DFT results

1. Mo2RhCo in Pmmm, uniaxial ε_[001] = +3.6%, ε⊥ = 0: r2SCAN meta-GGA lowest optical phonon at the zone centre (negative if imaginary) 133.5 cm⁻¹